DFT results

- SiO₂(101) (α-cristobalite, OSiMe3: 2.4 nm⁻², OH: 2.4 nm⁻²), Cl atom (bonded to Al; one of 2 alike) of intact adsorbed AlMeCl2, adsorption density 0.61 nm⁻²: PBEsol ΔSCF on r²SCAN+rVV10 geometries (remark: its lab check passed, but had no case like this; one of several forms of this termination) Cl 2p3/2 BE (vs. E_vac of the adsorbate-free surface, one-point calibration to experiment) 203.61 eV